DFT results

- the aqueous oxidation of the Si-Si bond of Si(SiH3)2F-SiH3 (a cluster model of silicon) by peracetic acid, 3 further explicit waters, etchant at 1 mol/L, multistep oxidation: r2SCAN-D4/SMD//B3LYP-D4 (remark: this method missed its lab check) overall free-energy barrier ΔG‡ (25 °C, largest climb from the reactants or any earlier minimum) 38.3 kJ mol⁻¹, base-10 logarithm of the per-bond Eyring rate in s⁻¹ at 25 °C and an etchant concentration of 1 mol L⁻¹ 6.1
- aq. H2O2 oxidation of Ga(OH)2(H2O)-AsH2 (Ga-As bond, GaAs cluster model), 4 further explicit waters, etchant at 1 mol/L, an alternative to the lowest path found, multistep oxidation: PBE0-D3(BJ)/SMD//B3LYP-D4 (remark: this method missed its lab check; the metal has fewer neighbors than in many solids, so may react far more easily than its film; the metal may hold too few waters; ωB97M-V's barriers on metals are below measured ones) overall free-energy barrier ΔG‡ (25 °C, largest climb from the reactants or any earlier minimum) 93.2 kJ mol⁻¹
- acid hydrolysis of the Ga–N bond in the GaN cluster model Ga(OH)2(H2O)-NH2 by aqueous H3O⁺, 3 further explicit waters, etchant at 1 mol/L, hydrolysis: ωB97M-V/C-PCM//B3LYP-D4 (remark: this method missed its lab check; the metal has fewer neighbors than in many solids, so may react far more easily than its film; the metal may hold too few waters; ωB97M-V's barriers on metals are below measured ones) overall free-energy barrier ΔG‡ (25 °C, largest climb from the reactants or any earlier minimum) 38.9 kJ mol⁻¹, base-10 logarithm of the per-bond Eyring rate in s⁻¹ at 25 °C and an etchant concentration of 1 mol L⁻¹ 6.0
- the aqueous cleavage of the Ge-H bond of GeH2(SiH3)-H (a cluster model of SiGe) by F⁻, 3 further explicit waters, etchant at 1 mol/L, direct path with no adduct: ωB97M-V/C-PCM//B3LYP-D4 (remark: this method missed its lab check; ωB97M-V's barriers for Ge and SiGe are far above those from measured etch rates) overall free-energy barrier ΔG‡ (25 °C, largest climb from the reactants or any earlier minimum) 178.6 kJ mol⁻¹, base-10 logarithm of the per-bond Eyring rate in s⁻¹ at 25 °C and an etchant concentration of 1 mol L⁻¹ -18.5
- cleavage of the Ga–O bond by HF in water for the GaF2(H2O)-OGa(OH)2(H2O) cluster model of Ga2O3, 3 further explicit waters, etchant at 1 mol/L, a path on which the metal first binds the new group: ωB97M-V/SMD//B3LYP-D4 (remark: this method missed its lab check; the metal has fewer neighbors than in many solids, so may react far more easily than its film; the metal may hold too few waters; ωB97M-V's barriers on metals are below measured ones; forms with a further bridge, which can be much lower, were left out) overall free-energy barrier ΔG‡ (25 °C, largest climb from the reactants or any earlier minimum) 20.7 kJ mol⁻¹, base-10 logarithm of the per-bond Eyring rate in s⁻¹ at 25 °C and an etchant concentration of 1 mol L⁻¹ 9.2
- the aqueous cleavage of the Si-O bond of Si(OH)3-OB(OH)3⁻ (a cluster model of borosilicate glass) by acid hydrolysis with H3O⁺, 3 further explicit waters, etchant at 1 mol/L, associative path: ωB97M-V/C-PCM//B3LYP-D4 (remark: this method missed its lab check) overall free-energy barrier ΔG‡ (25 °C, largest climb from the reactants or any earlier minimum) 67.0 kJ mol⁻¹, base-10 logarithm of the per-bond Eyring rate in s⁻¹ at 25 °C and an etchant concentration of 1 mol L⁻¹ 1.1
- aqueous Si-N acid hydrolysis of SiF3-NH2 (SiN cluster model) with H3O⁺, 3 further explicit waters, etchant at 1 mol/L, an alternative to the lowest path found, associative path: ωB97M-V/C-PCM//B3LYP-D4 (remark: this method missed its lab check; rough, as a constrained structure stands in for a saddle; a structure keeps a stray imaginary mode; probably too high, as the hydronium must stay beside the bond; ωB97M-V's Si-N barriers are far below those from measured etch rates) overall free-energy barrier ΔG‡ (25 °C, largest climb from the reactants or any earlier minimum) 61.4 kJ mol⁻¹
- Si-C bond breaking in the Si(CH2SiH3)2(OH)-CH2SiH3 model cluster for SiC or SiCO (etch species: OH⁻, solvent: water), 3 further explicit waters, etchant at 1 mol/L, associative path: ωB97M-V/C-PCM//B3LYP-D4 (remark: this method missed its lab check) overall free-energy barrier ΔG‡ (25 °C, largest climb from the reactants or any earlier minimum) 114.1 kJ mol⁻¹, base-10 logarithm of the per-bond Eyring rate in s⁻¹ at 25 °C and an etchant concentration of 1 mol L⁻¹ -7.2
- cleavage of the Ga–Sb bond by H3PO4 in water for the Ga(OH)2(H2O)-SbH2 cluster model of GaSb, 3 further explicit waters, etchant at 1 mol/L, a path on which the metal first binds the new group: LC-ωPBE-D3(BJ)/SMD//B3LYP-D4 (remark: this method missed its lab check; the metal has fewer neighbors than in many solids, so may react far more easily than its film; the metal may hold too few waters; ωB97M-V's barriers on metals are below measured ones) overall free-energy barrier ΔG‡ (25 °C, largest climb from the reactants or any earlier minimum) 75.5 kJ mol⁻¹, base-10 logarithm of the per-bond Eyring rate in s⁻¹ at 25 °C and an etchant concentration of 1 mol L⁻¹ -0.4
- rupture of the Si–N linkage of Si(NH2)2F-NHSiH3, a molecular model of silicon nitride, by HF together with HCl in aqueous medium, 3 further explicit waters, etchant at 1 mol/L, its parts already together, associative path: ωB97M-V/SMD//B3LYP-D4 (remark: this method missed its lab check; probably overstates the barrier, as another protonated group would leave first; ωB97M-V's Si-N barriers are far below those from measured etch rates) overall free-energy barrier ΔG‡ (25 °C, largest climb from the reactants or any earlier minimum) 31.7 kJ mol⁻¹, log10(k_Eyring/s⁻¹) per bond at 25 °C with 1 mol/L pre-associated etchant 7.2
- aqueous SiH2(SiH3)-H + HF2⁻ reaction (Si-H cleavage, Si cluster model), 3 further explicit waters, etchant at 1 mol/L, associative path: r2SCAN-D4/SMD//B3LYP-D4 (remark: this method missed its lab check) overall free-energy barrier ΔG‡ (25 °C, largest climb from the reactants or any earlier minimum) 62.3 kJ mol⁻¹, base-10 logarithm of the per-bond Eyring rate in s⁻¹ at 25 °C and an etchant concentration of 1 mol L⁻¹ 1.9
- H2PO4⁻-assisted hydrolysis of the Si–N bond in Si(NH2)2F-NHSiH3 (a silicon nitride cluster model) in aqueous solution, 3 further explicit waters, etchant at 1 mol/L, an alternative to the lowest path found, associative path: PBE0-D3(BJ)/SMD//B3LYP-D4 (remark: this method missed its lab check; ωB97M-V's Si-N barriers are far below those from measured etch rates) overall free-energy barrier ΔG‡ (25 °C, largest climb from the reactants or any earlier minimum) 42.0 kJ mol⁻¹
- the aqueous cleavage of the Sn-O bond of Sn(CH3)(OH)2-OSn(OH)2CH3 (a cluster model of a tin-oxo resist) by HF with H3O⁺, 3 further explicit waters, etchant at 1 mol/L, its parts already together, a path on which the metal first binds the new group: ωB97M-V/C-PCM//B3LYP-D4 (remark: this method missed its lab check; the metal has fewer neighbors than in many solids, so may react far more easily than its film; the metal may hold too few waters; ωB97M-V's barriers on metals are below measured ones; forms with a further bridge, which can be much lower, were left out) overall free-energy barrier ΔG‡ (25 °C, largest climb from the reactants or any earlier minimum) 52.3 kJ mol⁻¹, log10(k_Eyring/s⁻¹) per bond at 25 °C with 1 mol/L pre-associated etchant 3.6
- reaction in which HO2⁻ in water oxidizes the silicon–silicon bond of the Si model cluster Si(SiH3)2(OH)-SiH3, 6 further explicit waters, etchant at 1 mol/L, multistep oxidation: ωB97M-V/C-PCM//B3LYP-D4 (remark: this method missed its lab check) overall free-energy barrier ΔG‡ (25 °C, largest climb from the reactants or any earlier minimum) 33.5 kJ mol⁻¹, base-10 logarithm of the per-bond Eyring rate in s⁻¹ at 25 °C and an etchant concentration of 1 mol L⁻¹ 6.9
- the aqueous cleavage of the Si-Ge bond of Si(GeH3)F2-GeH3 (a cluster model of SiGe) by water, 3 further explicit waters, in pure water, associative path: r2SCAN-D4/SMD//B3LYP-D4 (remark: this method missed its lab check; ωB97M-V's barriers for Ge and SiGe are far above those from measured etch rates) overall free-energy barrier ΔG‡ (25 °C, largest climb from the reactants or any earlier minimum) 56.5 kJ mol⁻¹, log10 of the Eyring rate constant per bond (s⁻¹) in pure water at 25 °C 2.9
- the aqueous cleavage of the Si-H bond of SiH2(SiH3)-H (a cluster model of silicon) by F⁻, 3 further explicit waters, etchant at 1 mol/L, associative path: ωB97M-V/C-PCM//B3LYP-D4 (remark: this method missed its lab check) overall free-energy barrier ΔG‡ (25 °C, largest climb from the reactants or any earlier minimum) 108.6 kJ mol⁻¹, base-10 logarithm of the per-bond Eyring rate in s⁻¹ at 25 °C and an etchant concentration of 1 mol L⁻¹ -6.2